Computed values

## Co-Al compound CoAl₄ (space group I4/mmm)
GGA-PBEsol results
density of states within about 0.2 eV of the Fermi energy: 0.431 states/eV per atom
direction-averaged Drude plasma frequency: 6.498 eV
intraband plasma energy for polarisation parallel to the basal plane: 6.796 eV
free-carrier plasma energy in the c direction: 5.858 eV
bulk resistivity × MFP, directional mean: 9.627 10⁻¹⁶ Ω m²
in-plane ρλ product: 9.213 10⁻¹⁶ Ω m²

## La₃AsS₂ (space group Immm)
r²SCAN results
density of states within about 0.2 eV of the Fermi energy: 0.444 states/eV per atom